{"compound": "V4WZr", "space_group": "F-43m", "system": "at 3 GPa", "method": "r2SCAN", "DOS within ~0.2 eV of EF [states/eV per atom]": 1.421}
{"compound": "CaGa2Li2Sc", "space_group": "P-3m1", "method": "BEEF-vdW", "DOS within ~0.2 eV of EF [states/eV per atom]": 0.629}